Q: What does CCSD(T)//ωB97X-D3(BJ) give for electron-impact ion-pair formation from gas-phase PH2(SH) giving PH(SH)⁺ and H⁻ (remark: not checked against measurements)?
A: The thermochemical onset at 0 K is 10.57 eV.

Task: estimate the r2SCAN-D4//ωB97X-D3(BJ) result for dissociative electron attachment to gas-phase Ir(OAc) giving OAc⁻ and Ir (remark: not checked against measurements; a ground state's spin is unsure).
Answer: thermochemical onset at 0 K 0.12 eV

Task: estimate the B2GP-PLYP-D3(BJ)//ωB97X-D3(BJ) result for the gas-phase dissociative ionization e⁻ + AlMe2(CH2tBu) → AlMe(CH2tBu) + CH3⁺ + 2 e⁻ (remark: not checked against measurements).
Answer: thermochemical onset at 0 K 13.21 eV

Task: estimate the PBE0-D3(BJ)//ωB97X-D3(BJ) result for the gas-phase dissociative ionization e⁻ + InH3(NMe3) → InH2(NMe3)⁺ + H + 2 e⁻ (remark: not checked against measurements).
Answer: thermochemical onset at 0 K 8.47 eV